Task: estimate the r²SCAN with spin–orbit coupling result for K₂WO₉P₂ in C2/c.
Answer: valence-band spin splitting Δv 0.00 meV, spin-splitting coefficient αVB 0.00 eV Å, CB spin splitting 0.00 meV and spin-splitting coefficient α for conduction electrons 0.00 eV Å

Q: What does r²SCAN with spin–orbit coupling give for GaTlBr₄ in P2₁/c?
A: The valence-band spin splitting Δv is 0.00 meV, the spin-splitting coefficient αVB is 0.00 eV Å, the CB spin splitting is 0.00 meV and the spin-splitting coefficient α for conduction electrons is 0.00 eV Å.

Q: What does r²SCAN with spin–orbit coupling give for CaTlLiF₆ in P4₂nm?
A: The valence-band spin splitting Δv is 14 meV, the spin-splitting coefficient αVB is 0.13 eV Å and the CB spin splitting is 0.00 meV.

Task: estimate the r²SCAN with spin–orbit coupling result for Na2CdPd2O6 in C2/m.
Answer: valence-band spin splitting Δv 0.00 meV, spin-splitting coefficient αVB 0.00 eV Å, CB spin splitting 0.00 meV and spin-splitting coefficient α for conduction electrons 0.00 eV Å

Task: estimate the r²SCAN with spin–orbit coupling result for CeBr8 in C2/c.
Answer: valence-band spin splitting Δv 0.00 meV, spin-splitting coefficient αVB 0.00 eV Å, CB spin splitting 0.00 meV and spin-splitting coefficient α for conduction electrons 0.00 eV Å

Task: estimate the r²SCAN with spin–orbit coupling result for C₁₆H₁₀CrO₆S in P2₁/m.
Answer: valence-band spin splitting Δv 0.00 meV, spin-splitting coefficient αVB 0.00 eV Å, CB spin splitting 0.00 meV and spin-splitting coefficient α for conduction electrons 0.00 eV Å

Task: estimate the r²SCAN with spin–orbit coupling result for PaK₂SbO₆ in P4/mmm.
Answer: valence-band spin splitting Δv 0.00 meV, spin-splitting coefficient αVB 0.00 eV Å, CB spin splitting 0.00 meV and spin-splitting coefficient α for conduction electrons 0.00 eV Å

Q: What does r²SCAN with spin–orbit coupling give for ZrY₃Cs₃Se₈ in R-3m?
A: The valence-band spin splitting Δv is 0.00 meV, the spin-splitting coefficient αVB is 0.00 eV Å, the CB spin splitting is 0.00 meV and the spin-splitting coefficient α for conduction electrons is 0.00 eV Å.

Task: estimate the r²SCAN with spin–orbit coupling result for Bi₂PdRuZr₂ in I-42d.
Answer: valence-band spin splitting Δv 0.00 meV and CB spin splitting 4 meV

Task: estimate the r²SCAN with spin–orbit coupling result for CdCu₂Cl₄ in P-42m.
Answer: valence-band spin splitting Δv 9 meV, spin-splitting coefficient αVB 0.13 eV Å and CB spin splitting 0.00 meV

Q: What does r²SCAN with spin–orbit coupling give for Sr₁₀N₅BrCl₄ in R-3m?
A: The valence-band spin splitting Δv is 0.00 meV, the spin-splitting coefficient αVB is 0.00 eV Å, the CB spin splitting is 0.00 meV and the spin-splitting coefficient α for conduction electrons is 0.00 eV Å.

Task: estimate the r²SCAN with spin–orbit coupling result for ZnGeF4 in C2/c.
Answer: valence-band spin splitting Δv 0.00 meV, spin-splitting coefficient αVB 0.00 eV Å, CB spin splitting 0.00 meV and spin-splitting coefficient α for conduction electrons 0.00 eV Å